Simulation summary

a shorted capacitor of wurtzite Al0.75Sc0.25N (0001) between N-ended ZrN(111) electrodes, 8 cation planes thick, ordered alloy with zigzag chains of the rarer cation, rock-salt ZrN strained to fit the film, single domain
functional: PBEsol with a finer k-mesh on r²SCAN+rVV10 geometries
remark: the same calculation in r2SCAN+rVV10 missed its lab check; an electrode reconstructed; an interface reacted; includes any change in the interface's bonding
ferroelectric modulation of the electron barrier height (polarisation away from minus towards the electrode): 0.50 eV